Simulation summary

CaGe2Te3 (space group Immm) by DFT-r2SCAN => formation energy -0.59 eV/atom
VCrGaC (space group P63mc) by DFT (LDA) => formation energy -0.40 eV/atom
K2GeBr6 (space group I4/m) by MS-B86bl => formation energy -1.08 eV/atom
CdCu3O4 (space group R-3m) by SevenNet-l3i5 (machine-learned potential) => formation energy -0.51 eV/atom
Pt2AgNiSi4 (space group Pm) by DFT-r2SCAN => formation energy -0.32 eV/atom
Rb2NiPbO4 (space group P2/m) by DFT-HSE06 => formation energy -1.14 eV/atom
GeSi10C5 (space group P3m1) by DFT-PBEsol => formation energy 0.60 eV/atom
Ba4CoNi3Ga8 (space group Cm) by DFT-r2SCAN => formation energy -0.42 eV/atom